At the DFT-PBEsol level, S_{O} (3-fold site) in Ni5O8 [R-3m] (sublattice concentration 1/16) (remark: doubtful: the run may have ended in a false, metastable or unconverged electronic or spin state) shows a spin polarization P close to the Fermi level of -3.10 %.